HSE06 hybrid DFT run on Ti4In, (010) film, about 8 Å thick ({001} on the underlying tetragonal axes) (remark: doubtful: the cells may be in different spin or electronic states, so their differences needn't come from the stated change) finished: WF = 3.63 eV
MS-PBEl run on YScSb (P4/nmm) finished: DOS within ~0.2 eV of EF = 0.817 states/eV per atom
r²SCAN+rVV10 run on CrMo₂NPt (P4/mmm), V_{Cr}× defect, 30-atom cell, chemical potentials of the pure elements (remark: doubtful: it includes the strain energy of another functional's geometry) finished: ΔEf = 1.37 eV
r2SCAN meta-GGA run on Na2LaSbTe4 (P2/m), neutral La-on-Sb antisite, 32-atom cell finished: mean radial shift ⟨Δr⟩ of the defect's first neighbours (negative if inward) = 0.116 Å, maximum atomic displacement in the host lattice = 0.124 Å
HSE06 hybrid DFT run on AlCa₂GaIr₂(001) surface (C2/c), 6.2 Å slab finished: DOS within ~0.2 eV of EF = 0.433 states/eV per atom
HSE06 hybrid DFT run on BiIn₂Ni₂ (P3m1), Ag_{Bi} defect, 1/6 substitution finished: DOS within ~0.4 eV of EF = 0.334 states/eV per atom
DFT-LDA run on ZrICl (C2/m) (remark: doubtful: it includes the strain energy of another functional's geometry) finished: ΔEf = -1.61 eV/atom
r2SCAN meta-GGA run on cubic Laves phase Co₂Nb, substitutional vanadium impurity at the Co site, 1/16 substitution finished: lattice parameter a = 6.702 Å, avg. dopant–NN distance (6 neighbors) = 2.333 Å, atomic volume change ΔΩ/Ω0 = 1.362 %
HSE06 hybrid DFT run on AlCuNi₂ (I4/mmm) finished: calculated energy band gap = 0.00 eV
HSE06 hybrid DFT run on Ga₆In₂N₇Sb (Pm), C_{N} defect (site 5 of 7), 1/14 substitution finished: DOS within ~0.4 eV of EF = 0.059 states/eV per atom
DFT-LDA run on Ge₃SeSn₂Te₄(100) surface (Imm2), 8.4 Å slab finished: calculated smallest direct gap = 0.330 eV
TPSS run on AsLaO₈ScV (I4̄m2) finished: median energy of optical transitions = 7.206 eV
r2SCAN meta-GGA run on BiCdCl₆K (P312) (remark: doubtful) finished: directional harmonic mean hole mass ⟨1/mh*⟩⁻¹ = 5.811 m₀
HSE06 hybrid DFT run on InBiTe2 (R3m), (11-20) surface, 13.1 Å film finished: EA = 3.67 eV
TASK run on NbPd₂(010) surface (Immm), 9.8 Å slab finished: WF = 3.83 eV
r2SCAN meta-GGA run on Pt₂Se₃TaTe₃ (Cm) finished: calculated energy band gap = 0.00 eV
r2SCAN meta-GGA run on YPtP (P-6m2), (11-20) surface, 6.1 Å film finished: average nearest-neighbour interatomic distance = 2.541 Å, slab thickness d between the centres of the outermost atoms = 4.444 Å, minimum nearest-neighbour distance = 2.346 Å
r²SCAN+SOC run on BaIrP₂Rh (I4̄m2) finished: DOS within ~0.2 eV of EF = 0.511 states/eV per atom
DFT (PBEsol) run on Ge₂LaPtRh (P4/nmm) finished: V/N = 18.6 A^3/atom
HSE03 run on CaClFeO₂(100) surface (C2/m), 4.7 Å slab (remark: not the ground state; doubtful: this k-mesh is coarse for a metal) finished: WF = 5.16 eV
DFT (PBEsol) run on CoIn6Bi2 (P-62m), (10-10) surface, 6.9 Å film finished: E_surf = 0.42 J/m2
PET-OMAD-S (machine-learned potential) run on Ge₂HgTe₈Zn₃ (C2) finished: ΔEf = -0.18 eV/atom
r2SCAN meta-GGA run on FeNaP(101) surface (P4/nmm), 9.8 Å slab finished: E_surf = 0.99 J/m2
HSE06 hybrid DFT run on CuTl2PbN6O12 (Fmmm), neutral Cu-on-Tl antisite, 44-atom cell, from the pure elements (remark: doubtful: it includes the strain energy of another functional's geometry) finished: ΔEf = 2.13 eV